Within r²SCAN+rVV10, Na3NdEr2Te6 [C2/m, #12] is found to have a formation energy per atom of -1.6 eV/atom. Within r²SCAN, Y3Mg3C [Fd-3m, #227] is found to have a nearest-neighbour Y–C distance of 2.57 Å and a Mg–Mg nearest-neighbor distance of 2.95 Å.